Computed values

Task: estimate the DFT-r2SCAN result for the 193Ir Mössbauer effect in IrAg2Ga8 (C2/m).
Answer: chemical isomer shift of Ir relative to iridium metal 0.13 mm/s

Q: What does DFT-r2SCAN give for the 193Ir Mössbauer effect in Ba6IrPd2Au (R3)?
A: The chemical isomer shift of Ir relative to iridium metal is 3.02 mm/s.

Q: What does DFT-r2SCAN give for the 193Ir Mössbauer effect in V3NiIr2 (Cmmm)?
A: The chemical isomer shift of Ir relative to iridium metal is 1.58 mm/s.

Task: estimate the DFT-r2SCAN result for the 193Ir Mössbauer effect in IrGaAl (Pnma).
Answer: chemical isomer shift of Ir relative to iridium metal -0.16 mm/s

Q: What does DFT-r2SCAN give for the 193Ir Mössbauer effect in Ba2IrN2 (I4/mmm)?
A: The chemical isomer shift of Ir relative to iridium metal is 3.06 mm/s.

Task: estimate the DFT-r2SCAN result for the 193Ir Mössbauer effect in Nb6RhIr (Pm-3).
Answer: chemical isomer shift of Ir relative to iridium metal 1.69 mm/s and electric quadrupole splitting at the iridium nucleus 0.00 mm/s

Task: estimate the DFT-r2SCAN result for the 193Ir Mössbauer effect in La2Ir3Ge (R-3m).
Answer: chemical isomer shift of Ir relative to iridium metal 0.39 mm/s

Task: estimate the DFT-r2SCAN result for the 193Ir Mössbauer effect in Fe2Co2NiIrAl2 (P-4m2).
Answer: chemical isomer shift of Ir relative to iridium metal 0.54 mm/s

Q: What does DFT-r2SCAN give for the 193Ir Mössbauer effect in RhIrGaAl (P4mm)?
A: The chemical isomer shift of Ir relative to iridium metal is -0.87 mm/s.

Q: What does DFT-r2SCAN give for the 193Ir Mössbauer effect in TiNbCrIr (F-43m)?
A: The chemical isomer shift of Ir relative to iridium metal is 2.04 mm/s and the electric quadrupole splitting at the iridium nucleus is 0.00 mm/s.

Q: What does DFT-r2SCAN give for the 193Ir Mössbauer spectrum of Ca2ZrIr3 (P63/mmc)?
A: The chemical isomer shift of Ir relative to iridium metal is 1.37 mm/s.

Task: estimate the DFT-r2SCAN result for the 193Ir Mössbauer effect in Y6IrAg5 (Cmmm).
Answer: chemical isomer shift of Ir relative to iridium metal 1.93 mm/s

Q: What does DFT-r2SCAN give for the 193Ir Mössbauer effect in MgRh3Ir2 (C2/m)?
A: The chemical isomer shift of Ir relative to iridium metal is 0.50 mm/s.

Task: estimate the DFT-r2SCAN result for the 193Ir Mössbauer effect in CaTiNbIr2 (I-4m2).
Answer: chemical isomer shift of Ir relative to iridium metal 2.93 mm/s

Task: estimate the DFT-r2SCAN result for the 193Ir Mössbauer effect in Li3Ca2IrO6 (C2/m).
Answer: chemical isomer shift of Ir relative to iridium metal -0.08 mm/s

Q: What does DFT-r2SCAN give for the 193Ir Mössbauer effect in Sr4IrSn (C2/c)?
A: The chemical isomer shift of Ir relative to iridium metal is 1.61 mm/s.